With DD-PBE0, we obtain for O-vacancy defect in an a-In-Zn-O film composition of In:Zn = 1:3 (atomic) (averaged across sites) (remark: a learned potential made the glass; may be too deep; leaves out levels buried in the valence band, so may be too shallow; some of its traps are shallow in r2SCAN, and may ionise in a larger cell) a filled Kohn-Sham defect level relative to the conduction band minimum (charge 0) of -1.49 eV.

With HSE, we obtain for one H atom captured in an O vacancy in a-InGaZnO_x (In:Ga:Zn = 2:3:1) (mean over 3 sites with 1 In + 2 Ga + 1 Zn around the site) (remark: a learned potential made the glass; not checked against measurements; leaves out levels buried in the valence band; some of its traps are shallow in r2SCAN, and may ionise in a larger cell) a filled Kohn-Sham defect level relative to the conduction band minimum (charge -1) of -1.09 eV.

With r²SCAN, we obtain for an O vacancy in amorphous In-Ga-Zn oxide (In:Ga:Zn = 1:4:1) (mean over sites) (remark: a learned potential made the glass; probably too shallow; leaves out levels buried in the valence band, so may be too shallow; some of its traps are shallow in r2SCAN, and may ionise in a larger cell) a filled Kohn-Sham defect level relative to the conduction band minimum (charge 0) of -1.28 eV.

With HSE, we obtain for a single H trapped at an O vacancy in amorphous Ga–Zn–O with an Ga:Zn cation ratio of 1:1 (4 sites averaged, local shell Ga1Zn2) (remark: a learned potential made the glass; not checked against measurements; leaves out levels buried in the valence band; some of its traps are shallow in r2SCAN, and may ionise in a larger cell) a filled Kohn-Sham defect level relative to the conduction band minimum (charge -1) of -1.45 eV.

With DD-PBE0, we obtain for V_O in a-In-Ga-Zn-O (In:Ga:Zn = 3:2:1) (averaged across sites) (remark: a learned potential made the glass; may be too deep; leaves out levels buried in the valence band, so may be too shallow; some of its traps are shallow in r2SCAN, and may ionise in a larger cell) a filled Kohn-Sham defect level relative to the conduction band minimum (charge 0) of -1.84 eV.

With HISS, we obtain for an O vacancy in amorphous Ga2O3 (mean over sites) (remark: a learned potential made the glass; leaves out levels buried in the valence band, so may be too shallow) a filled Kohn-Sham defect level relative to the conduction band minimum (charge 0) of -3.14 eV.

With HSE, we obtain for one H atom captured in an O vacancy in a-InGaZnO_x (In:Ga:Zn = 3:1:1) (site-averaged (4 sites), 3 In around each site) (remark: a learned potential made the glass; not checked against measurements; leaves out levels buried in the valence band; some of its traps are shallow in r2SCAN, and may ionise in a larger cell) a filled Kohn-Sham defect level relative to the conduction band minimum (charge -1) of -0.80 eV.

With HSE, we obtain for V_OH defect (one H inside an O vacancy) in amorphous InGaZnO4 (mean over 3 sites with 1 In + 1 Ga + 2 Zn around the site) (remark: a learned potential made the glass; not checked against measurements; leaves out levels buried in the valence band; some of its traps are shallow in r2SCAN, and may ionise in a larger cell) a filled Kohn-Sham defect level relative to the conduction band minimum (charge -1) of -0.62 eV.

Calculations on O-vacancy defect in an a-In-Ga-O film composition of In:Ga = 3:1 (atomic) (averaged across sites) with HSE (remark: a learned potential made the glass; probably too shallow; leaves out levels buried in the valence band, so may be too shallow; some of its traps are shallow in r2SCAN, and may ionise in a larger cell) yield a filled Kohn-Sham defect level relative to the conduction band minimum (charge 0) of -0.97 eV.

Calculations on missing oxygen atom in the amorphous In2O3 network (mean for 13 oxygen sites, each surrounded by 4 In) with HSE (remark: a learned potential made the glass; probably too shallow; leaves out levels buried in the valence band; some of its traps are shallow in r2SCAN, and may ionise in a larger cell) yield a filled Kohn-Sham defect level relative to the conduction band minimum (charge 0) of -0.59 eV.

Calculations on V_O in a-In-Ga-Zn-O (In:Ga:Zn = 4:2:3) (averaged across sites) with DD-PBE0 (remark: a learned potential made the glass; may be too deep; leaves out levels buried in the valence band, so may be too shallow; some of its traps are shallow in r2SCAN, and may ionise in a larger cell) yield a filled Kohn-Sham defect level relative to the conduction band minimum (charge 0) of -1.84 eV.

With HISS, we obtain for O-vacancy defect in an a-In-Zn-O film composition of In:Zn = 1:2 (atomic) (averaged across sites) (remark: a learned potential made the glass; leaves out levels buried in the valence band, so may be too shallow; some of its traps are shallow in r2SCAN, and may ionise in a larger cell) a filled Kohn-Sham defect level relative to the conduction band minimum (charge 0) of -1.49 eV.